Computed values

Q: What does r2SCAN give for cubic Sc$_{2}$Ir in Fd-3m, #227?
A: The cell length a is 12.271 Å.